1. rhombohedral Co1 Cu1 [R-3m], point defect Al_Co, 12.5% Al substitution: GGA-PBEsol lattice constant a 2.474 Å, lattice constant c 12.49 Å, mean distance from the doped site to its 12 nearest neighbours 2.509 Å, change in volume per atom 1.473 %
2. hausmannite (manganese(II,III) oxide): GGA-PBE (remark: not the ground state) calculated gap between filled and empty levels 0.000 eV